Crystal; Case; Method; Remark; Segregation energy relative to the same defect in bulk TiSi2 (negative = favourable) [eV]
diffusion of the interstitial N along the coincidence interface of C54 TiSi2(001) with Ru(0001); matched at 1:3 surface cells, rotated by 29.9°, Ru strained by 2% and 1.4%, with a the shortest axis and c the longest; DFT-PBEsol; "the same calculation in r2SCAN missed its lab check; an idealized interface"; -0.33
diffusion of the pair of substitutional B and a vacancy on Si sites along the (011) twin boundary in C54 TiSi2; lattice parameters labelled so that a < b < c; DFT (r2SCAN); not checked against measurements; -0.35